Simulation summary

## cubic diamond (C), Na(C), charge -1, spin 1, about C2v symmetry, nucleus: C with 4 C at 1.52 to 1.55 Å, 2.25 Å from the atom with the most spin, mean of 4 alike
PBEsol on HSE06 geometries results
remark: not a gapped ground state in this method
¹³C isotropic hyperfine parameter a_iso: 16.0 MHz
anisotropic ¹³C HFC A_aniso (A∥ = A_iso + 2A_aniso): 1.82 MHz
∫(ρ↑ − ρ↓) dV over the atom's Voronoi cell: 0.031 electrons

## 4H-SiC, nearest-neighbor Mg(Si)–Sc(Si) pair, 4H polytype, charge 0, spin 3/2, on the hexagonal site of Si and the quasi-cubic site of Si, about Cs symmetry, nucleus: C with 3 Si at 1.85 to 1.86 Å and 1 Mg at 2.11 Å, 3.29 Å from the atom with the most spin, mean of 2 alike
HSE06 results
remark: the ground state is unsure
¹³C isotropic hyperfine parameter a_iso: 12.4 MHz
anisotropic ¹³C HFC A_aniso (A∥ = A_iso + 2A_aniso): 13.3 MHz
∫(ρ↑ − ρ↓) dV over the atom's Voronoi cell: 0.422 electrons
spin-up minus spin-down s occupation in the atom's PAW sphere: 0.013 electrons
p-projected spin magnetization within the atom's PAW sphere: 0.233 electrons